First-principles data

HgCd2O3 (10-10) surface in R-3m, 5.9 Å thin film; r2SCAN+D4; conduction band minimum below the vacuum level: 4.85 eV
Pb4CdS5 in I4/m, (100) surface, 9.2 Å film; PBEsol; conduction band minimum below the vacuum level: 3.50 eV
HgCd2S3 (11-20) surface in P3m1, 4.1 Å thin film; PBE0@PBE; conduction band minimum below the vacuum level: 3.46 eV
ordered WSe1.5Te0.5 in P2/m, atomically thin sheet, 1L nanosheet; HSE06+D3(BJ) (remark: doubtful); conduction band minimum below the vacuum level: 3.67 eV
TiSnPtS6 in R3, sheet, 2 layers; r2SCAN+rVV10 (remark: doubtful: the cells may differ in a second way, such as a distortion that only some of them made, so their differences needn't come from the stated change); conduction band minimum below the vacuum level: 5.67 eV
strontium selenate (SrSeO4) in P21/c, (001) surface, 6.9 Å thin film; PBEsol+D3(BJ); conduction band minimum below the vacuum level: 3.45 eV
half-Heusler RhTiSb (110) surface in F-43m, 10.7 Å thin film; r2SCAN; conduction band minimum below the vacuum level: 4.11 eV
silver iron oxide (AgFeO2), thin (001)-oriented layer, thickness ≈ 10 Å, indices referred to the ordered cell; HSE06 (remark: doubtful: the run may have ended in a false, metastable or unconverged electronic or spin state); conduction band minimum below the vacuum level: 3.47 eV
dilithium oxide (Li2O) in P42/mnm, (100) surface, 10.7 Å thin film; HISS; conduction band minimum below the vacuum level: 0.74 eV
zirconium disulphide (ZrS2) in R-3m, atomically thin sheet, 2-layer-thick film; vdW-DF3-opt1; conduction band minimum below the vacuum level: 5.63 eV
CdZn2Te3 (100) surface in Cmc21, 19.7 Å thin film; SG4; conduction band minimum below the vacuum level: 3.74 eV
GaBiO3 (100) surface in Pnma, 8.4 Å thin film; SCAN+rVV10; conduction band minimum below the vacuum level: 3.19 eV
CaKBrI2 (100) surface in P21/m, 17.5 Å thin film; BLYP; conduction band minimum below the vacuum level: 2.22 eV
K2SCl4Br2 (101) surface in I4/m, 22.7 Å thin film; PBEsol; conduction band minimum below the vacuum level: 4.43 eV
HgZn2S3 in P21, (110) surface, 3.8 Å film; r2SCAN; conduction band minimum below the vacuum level: 3.57 eV
plumbic oxide (PbO2) in Pnnm, (100) surface, 12.5 Å thin film; SCAN+rVV10; conduction band minimum below the vacuum level: 7.61 eV
Mo3S2SeTe3 in Cm, atomically thin sheet, 1L nanosheet; LDA (remark: doubtful); conduction band minimum below the vacuum level: 4.26 eV
MgBaS2, thin (001)-oriented layer, thickness: approx. 9 Å, indexing: ordered cell, substitution: Ca for outermost Ba; TASK; conduction band minimum below the vacuum level: 1.71 eV
PtSSe in Cm, atomically thin sheet, 2-layer-thick film; HISS+SOC (remark: doubtful: this k-mesh is coarse for a metal); conduction band minimum below the vacuum level: 4.21 eV
InYSe3 (010) surface in P21/m, 6.2 Å thin film; HSE12; conduction band minimum below the vacuum level: 3.16 eV
CuRhSr2O6, thin (100)-oriented layer, t ≈ 10 Å, outermost O atoms replaced with N; HSE06 (remark: doubtful); conduction band minimum below the vacuum level: 4.32 eV
tetragonal yttrium orthoniobate (001) surface, 8.2 Å thin film; HSE06; conduction band minimum below the vacuum level: 2.94 eV
AgRbH2Br4 (010) surface in I222, 4.0 Å thin film; LDA; conduction band minimum below the vacuum level: 2.35 eV
Bi2Sb4Se4Te5 in Cm, atomically thin sheet, 1L nanosheet; PBEsol+D3(BJ) (remark: doubtful); conduction band minimum below the vacuum level: 4.42 eV